Simulation summary

We ran HSEsol on Zn on Ga's site in InGaZnO4 in P2/m (with its cations ordered, in its lowest form at each charge) (remark: not checked against measurements) and found that its defect relaxation volume for q = 0 is 2.8 Å^3. We ran r2SCAN+rVV10 on polar orthorhombic (Pca2_1) ZrO2, Ga on 3.12% of cation sites, Sc on 3.12% of cation sites, compensating O vacancies on 1.56% of O sites (σ = 0, Zr30GaScO63 SQS (one configuration), lowest path found for P reversal of 32 f.u., no constraint on the path) and found that its volume per cation at the transition state is 33.87 Å^3 and its calculated band-gap energy (at the transition state) is 4.13 eV. We ran r2SCAN+rVV10//PBE0-D3(BJ) on the gas-phase reaction SiI3CH2CHCH2 → SiI2CHCHCH2 + HI (remark: not checked against measurements) and found that its ΔH_rxn at 298 K is 272.6 kJ mol⁻¹. We ran hybrid DFT (HSE06) on the W(Li) defect in ferroelectric TaLiO3 in R3c, rhombohedral (remark: an unsure finite-size correction) and found that its E_ZPL (hole capture, initial charge +4) is 3.23 eV, its relaxation energy for hole capture in charge state +4 is 1.26 eV, its mean energy of the phonons coupled to hole capture by a centre of charge +4 is 77 meV, its S (Huang–Rhys, lower bound) for h⁺ capture at q = +4 is 16.4, its crossing-point barrier for nonradiative multiphonon hole capture by the center in charge state +4 is 0.77 eV and its emission maximum assuming radiative hole capture by a center of charge +4 is 1.97 eV. When an In atom (bonded to 5 O; 3.13 Å from the defect) at an O vacancy holding one H (charge -1; as H on metal; the missing O was bonded to 2 In and 1 Ga; nearest metals In at 1.9 Å, In at 2.1 Å, Ga at 2.9 Å, In at 3.1 Å and Ga at 3.2 Å) in amorphous InGaZnO_x (In/Ga/Zn molar ratio 4/2/3) is calculated with HSE06 on r2SCAN geometries (remark: such values missed their lab check, which had only other elements; a learned potential made the glass; it may ionize in a larger cell; metals trap two of the electrons, and in HSE06 such forms are almost never as stable as charge +1; includes a lasting rearrangement of the glass), the QCC C_Q for In-115 is 201 MHz. We ran HSE06 ΔSCF on a Si atom (bonded to 4 C at 1.85 to 1.91 Å; 4.8 Å from the defect's centre; 5.8 Å into the 4H-SiC from the interface at the Si face (0001) of 4H-SiC) at interstitial H (charge -1; 2.5 Å into the 4H-SiC from the interface at the Si face (0001) of 4H-SiC) in a stack of nitrided SiO2 on the polar faces of 4H-SiC (remark: atoms' shifts narrowly missed their lab check; one small model of the interface; the frozen core made Si's shifts 12% too large in test molecules) and found that its ΔBE(Si 2p) vs. the interior average of defect-free 4H-SiC is -0.48 eV. We ran r2SCAN+rVV10 on CO adsorbed on α-cristobalite SiO2(101) with 4.9 F per nm² (coverage 0.61 per nm², intact) and found that its shortest adsorbate-surface C(ads)···Si(surf) contact (non-bonded) is 3.64 Å and its maximum adsorption-induced C–O bond length change is -0.001 Å. When the recoil ejection of Cl from the surface of chlorinated monoclinic HfO2(-111), with 2.3 terminal Cl and 6.9 bridging Cl per nm² (Cl sitting 0.69 Å below the top atom, 2-fold coordinated to substrate Hf, one run after a 6.276 eV kick straight out along the normal, lateral cell area 1.31 nm², 0 K) is calculated with r2SCAN molecular dynamics, the height of the Cl atom above its initial position at 98.29 fs is 3.56 Å. When interstitial O2 in a-InGaZnO with In:Ga:Zn = 1:3:6 (for EF at the CB minimum and a reservoir of O2 gas, at the edge of a void where it settles at charge 0 as triplet O2 with a 2.32 Å O–Zn bond, the remaining O having zero metal coordination) is calculated with HISS (remark: a learned potential made the glass; not checked against measurements, and a related check on crystals missed; without dispersion; one site in one model), the E_form, charge state 0 is 1.00 eV and the E_form, charge state -1 is -0.71 eV. When tetragonal (P42/nmc) HfO2 with Sc on 6.25% of the cation sites and compensating vacancies on 1.56% of the O sites (clamped to the polar phase's (111) plane at 0% biaxial strain, in its own lowest orientation, one quasi-random Hf30Sc2O63 cell) is calculated with DFT (PBEsol) (remark: the same calculation in r2SCAN+rVV10 missed its lab check; the tetragonal cell is distorted, and is tetragonal only on average), the tr(ε^S)/3 (static, relative) is 29.7, the clamped static out-of-plane κ for a fourfold axis about 55° to the film normal is 27.3, the smallest principal component of the clamped static dielectric tensor is 22.1, the intermediate principal value of the clamped static dielectric tensor is 28.6 and the largest principal static dielectric constant at fixed strain is 38.4. When Pmmn Cu3Al(100) under a thin melt-quenched SiO2 layer (layer of 39 atoms per nm², mean of 2 samples, 92 Å² surface cell, with the a axis shorter than b) is calculated with LAK + Boltzmann transport (remark: the same calculation in r2SCAN missed its lab check on pure metals; a learned potential made the layer), the degree of diffuse electron scattering, 1 - p (0 when purely specular) is 0.513, the surface-scattering contribution to the resistivity–thickness product per surface, thick-film limit, averaged over current directions is 9.05 μΩ cm nm, the surface-scattering contribution to the resistivity–thickness product per surface, thick-film limit, current along [001] is 8.59 μΩ cm nm and the surface-scattering contribution to the resistivity–thickness product per surface, thick-film limit, current along [010] is 9.52 μΩ cm nm. When an isolated neutral Ge–Cs atom pair (for the lowest state found, signed by the polarity of the cesium end) is calculated with scalar-relativistic r2SCAN, the dipole moment μ at an interatomic distance of 2.2 Å is 6.38 D, the dipole moment μ at an interatomic distance of 2.4 Å is 6.91 D, the dipole moment μ at an interatomic distance of 2.6 Å is 6.64 D and the dipole moment μ at an interatomic distance of 2.8 Å is 7.80 D. When CH3CH(CH2)CH3-covered Al/Sc-terminated Al3Sc(111) (1.16 nm² of surface per periodic cell) is calculated with RPBE//rev-vdW-DF2 (remark: not checked against measurements; the surface itself rearranges; at best metastable in rev-vdW-DF2; a forced packing, past saturation; may be far too high, as forms that rebuild the surface were set aside), the adlayer formation energy per adsorbate at 6.9/nm², with gaseous CH4 and H2 as reference states is 5.46 eV. We ran DD-r2SCAN on the Rh(C) defect in C in Fd-3m, cubic (most stable geometry for each charge state) and found that its (0/+) donor level above the valence band is 3.02 eV, its pressure derivative of the (+1/0) level position above the valence-band maximum is 4 meV/GPa and its pressure coefficient of the (+1/0) transition level relative to the conduction band, as depth below the CBM is 2 meV/GPa. When the adsorbed acetylacetonato complex AlH2(acac) on Ni(111) (acac: acetylacetonate) is calculated with rev-vdW-DF2 (remark: a bond is so stretched that an adsorbate may be little more than its pieces; a pose with a barely broken bond is lower; some starts fell apart, so it may be short-lived), the d_min(Al–Ni), adsorbate Al to surface Ni is 2.31 Å, the d_min(C–Ni), adsorbate C to surface Ni is 2.00 Å, the d_min(O–Ni), adsorbate O to surface Ni is 2.16 Å, the d_min(H–Ni), adsorbate H to surface Ni is 1.51 Å, the r_max(C–C), adsorbate-internal bonds is 1.51 Å and the maximum Al–O bond distance in the adsorbate is 1.88 Å. When the H(F) defect in fluorite CaF2 is calculated with r2SCAN with HSE06 band edges (remark: a charge may not be stable; a further charge may be stable), the lowest value of q among the stable charge states is -2 e. When gaseous Re(CO)4 is calculated with ωB97M-V//PBE0-D3(BJ), the spin multiplicity 2S+1 of the electronic ground state is 2. When a single Cu adatom on Mo(110) with Pb in a quarter of its top layer is calculated with DFT (PBEsol) (remark: the same calculation in r2SCAN+rVV10 missed its lab check on metal adatoms; the added element's arrangement is assumed), the Eb of the adatom relative to the free atom (negative = bound) is -3.446 eV. When the etch step ClF3(g) → ClF2 (on 1 O) + F (on 1 Ti) (ClF3 breaking its Cl-F bond) on clean rutile TiO2(110) surface (simulation cell with a 1.15 nm² cross-section parallel to the surface) is calculated with r2SCAN+rVV10 (remark: not checked against measurements; no saddle was found; sensitive to the slab's thickness; the barrier from the intact adsorbed state is unknown), the reaction barrier with respect to the path's starting point is 0.00 eV. When an O atom (bonded to 2 Si at 1.60 to 1.61 Å with an angle of 162°; 6.0 Å into the amorphous SiO2 from the interface at the N face (000-1) of GaN) in a stack of SiO2 on polar GaN surfaces is calculated with r2SCAN ΔSCF on HSE06 geometries (remark: atoms' shifts narrowly missed their lab check; one small model of the interface), the EB − ⟨EB⟩ for O 1s (average taken inside the amorphous SiO2) is -0.03 eV. We ran PBE0-D3(BJ) on r2SCAN+rVV10 geometries on one HF molecule in amorphous SiO2 with one OH group to six Si (modelled as Si36O75H6) (at one cell's bottleneck, in a ring of 13 Si and 13 O atoms, centred 2.08 Å from the nearest atom of the undisturbed glass, closest contact H to O 1.59 Å) (remark: not checked against measurements; the glass is a bond-switching model) and found that its Ea for permeation (highest transition state on the easiest route through the glass vs. the free gas) is 0.09 eV and its bottleneck energy of the easiest diffusion path through the glass, relative to the most stable site is 0.64 eV. We ran B2GP-PLYP-D3(BJ)//ωB97X-D3(BJ) on the gas-phase electron-impact dissociative ionization CrO2Br2 + e⁻ → Br⁺ + CrO2Br + 2e⁻ (remark: not checked against measurements; the double hybrid and the other functionals disagree; spin-contaminated) and found that its thermodynamic threshold energy at 0 K is 15.52 eV. When the reaction [C2H5S]* + Hf(NMe2)4 → NMe2* + [C2H5S]Hf(NMe2)3 (Hf(NMe2)4 = tetrakis(dimethylamido)hafnium) at a full inhibitor layer of diethyl sulfide (bound by Et2S → C2H5S* + C2H5*; 2.5 per nm²) on clean Ru(0001) (cell footprint 1.57 nm², gas pressure set to 10 Pa) is calculated with transition-state theory on r2SCAN+rVV10 (remark: not checked against measurements; no saddle was found; the products lie above the transition state; with estimated vibrations), the log₁₀ of the net reaction rate per surface site (s⁻¹) at 150 °C, side reactions ignored is -21.8, the log₁₀ of the net reaction rate per surface site (s⁻¹) at 250 °C, side reactions ignored is -17.1 and the log₁₀ of the net reaction rate per surface site (s⁻¹) at 350 °C, side reactions ignored is -13.9. When gaseous Ni(CO)(CNMe) (name: carbonyl(methyl isocyanide)nickel) is calculated with CCSD(T)//ωB97X-D3(BJ) (remark: not checked against measurements; spin-contaminated), the adiabatic electron affinity EA_ad is 0.14 eV and the negative-ion vertical detachment energy is 0.67 eV.